With transition-state theory on rev-vdW-DF2//r2SCAN+rVV10, we obtain for the reaction Hthd → thd* + H* (by O-H scission, opening one of the surface's Si-O bonds; Hthd = 2,2,6,6-tetramethyl-3,5-heptanedione (enol)) on SiOCH model surface of methylated a-SiO2 (2.8 Si-CH3/nm², 1.4 OH/nm²) (1.45 nm² cell, gas at 10 Pa) (remark: this method missed its lab check on sticking probabilities; one patch of a glass that a learned potential made; the slab may have a lower form; with estimated vibrations) a log10 k_fwd (k_fwd in s⁻¹, adsorbed reactant) at 250 °C of -6.7.

Calculations on gaseous AgBr (name: silver monobromide) with binary-encounter-Bethe (BEB) theory on Hartree-Fock orbitals with an ωB97M-V threshold (remark: not checked against measurements; its ionization threshold is unsure; Hartree-Fock's electronic state may differ from DFT's) yield a total electron ionization (EI) cross-section maximum of 9.84 Å² and an electron impact energy at maximum σ_ion of 64 eV.

With LAK on r2SCAN geometries, we obtain for an H atom (of a hydroxyl; nearest O at 1.020 and 1.55 Å; its O has Zn at 1.98 Å (which has 4 O), In at 2.15 Å (5 O), In at 2.49 Å (6 O)) at interstitial H (charge +1; as a hydroxyl; nearest metals Zn at 2.3 Å, Ga at 2.5 Å, In at 2.6 Å, Zn at 2.8 Å and In at 2.9 Å) in amorphous InGaZnO4 of low density (5.53 g/cm³) (remark: such values missed their lab check, which had only other elements; a learned potential made the glass) a ²H quadrupole coupling constant C_Q of 0.148 MHz and a η (EFG) of 0.05.

With DFT-r2SCAN, we obtain for substitutional ruthenium in Ge (net spin 0 μB at charge 0 and 1 μB at charge -1) (remark: one charge would lose its carrier to a band; depends on the cell's size; such barriers missed their lab check, and real ones can be far lower) a classical barrier for electron capture at charge state 0 (configuration-coordinate diagram) of 0.15 eV and a Marcus-theory energy barrier to electron capture, initial charge 0 of 0.17 eV.

With binary-encounter-Bethe (BEB) theory on Hartree-Fock orbitals with an ωB97M-V threshold, we obtain for gaseous SnH(OMe) (name: hydrido(methoxo)tin) (remark: not checked against measurements) an electron-impact TICS at 10 eV of 0.249 Å², an electron-impact TICS at 12 eV of 0.836 Å², an electron-impact TICS at 15 eV of 1.98 Å², an electron-impact TICS at 20 eV of 3.97 Å², an electron-impact TICS at 30 eV of 6.66 Å² and an electron-impact TICS at 50 eV of 8.58 Å².

With LC-ωPBE-D3(BJ)/SMD//B3LYP-D4 with no outer waters, we obtain for the aqueous half-reaction [RuO3(OH)(H2O)] + H⁺ + e⁻ ⇌ [RuO(OH)4] (remark: the same calculation in ωB97M-V/SMD missed its lab check; the method's mean absolute error on like measurements is 0.44 V) a standard half-cell reduction potential versus SHE of 1.99 V.

With DFT-HSE06, we obtain for a magnesium–fluorine defect pair (Mg_Ga–F_i) in GaN (in its lowest form at each charge) (remark: not checked against measurements) a lowest principal elastic dipole moment at charge -1 and EF = Ev (positive sign: defect expands the lattice) of 12.1 eV, a middle eigenvalue of the elastic dipole tensor, charge state -1, EF at the valence band maximum (positive for lattice expansion) of 14.5 eV and a maximum eigenvalue of the elastic dipole tensor Pij for q = -1 and EF = E_VBM (positive = expansive) of 19.4 eV.

Calculations on C in place of one Ti atom 3.8 Å below the Si/Ti-terminated Ti5Si3(0001) surface (C relaxes off the site) with RPBE on rescaled rev-vdW-DF2 geometries (remark: the same calculation in rev-vdW-DF2 missed its lab check on pure metals) yield a reaction energy for C substitution on the Ti site, consuming CH4(g) and producing 2 H2(g) and Ti(s) of 5.45 eV.